Within rev-vdW-DF2, CH$_{3}$C(O)N(ads) on Cu(111) is found to have a shortest bond from adsorbate N to surface Cu of 1.95 Å, a shortest bond from adsorbate O to surface Cu of 2.08 Å, a longest C-H bond length within the adsorbate of 1.10 Å, a C-C bond length within the adsorbate of 1.51 Å, a C-N bond length within the adsorbate of 1.35 Å and a C-O bond length within the adsorbate of 1.28 Å.